Simulation summary

The reaction Ga(C2H5)3(g) → Ga(C2H5)2* + C2H5* (dissociative adsorption; Ga(C2H5)2 goes to the N atom and C2H5 to the Al atom) at two top atoms that face each other across a trough (bare Al and bare N) on AlN(10-10) clean surface (1.23 nm² surface cell) was studied in r2SCAN+rVV10, where its new Ga-N bond length in the product equals 1.97 Å and its new C-Al bond length in the product equals 2.01 Å.